Calculated properties

Within HSE06, a pair made of a fluorine interstitial and a barium atom occupying a hafnium lattice site in m-HfO<sub>2</sub> (charge 0, spin 1/2, about C1 symmetry, nucleus: Hf with 7 O at 2.05 to 2.19 Å, 2.08 Å from the atom with the most spin) (remark: a lower, rearranged state exists; the isotropic part lacks core polarization) is found to have an A<sub>iso</sub>(¹⁷⁷Hf) of -25.1 MHz and a ¹⁷⁷Hf dipolar HFC A<sub>dip</sub> (A∥ = A<sub>iso</sub> + 2A_dip) of 0.63 MHz.